{"compound": "O-deficient site (V_O) with 2 F added, close to the a-SiO2/a-InGaZnO4 interface", "system": "6.4 Å into the amorphous InGaZnO4 from interface 1", "method": "HISS", "remark": "one site in one model; shallow levels aren't counted", "stable charge across the gap of amorphous InGaZnO4 [e]": 0.00}